According to an optimally tuned hybrid with spin-orbit coupling, In<sub>3</sub>O<sub>3</sub>(BO<sub>3</sub>) [#8] has a computed band gap of 3.85 eV.

At the HSE06 hybrid DFT level, CaMgZnAs<sub>2</sub> [#156] shows a computed band gap of 1.56 eV.